DFT results

With PBEsol on r2SCAN geometries, we obtain for dissolved Au in Pd₂Si (P6̄2m) (Δμi ≤ 0 and vacancy E_f ≥ 0 as the only bounds on the rich limits, no limits from other compounds) (remark: the same calculation in r2SCAN missed its lab check) an equilibrium activation energy of diffusion by Pd vacancies, from its most stable site (Pd-rich) of 3.70 eV and an equilibrium activation energy of diffusion by Pd vacancies, from its most stable site (Si-rich) of 1.65 eV.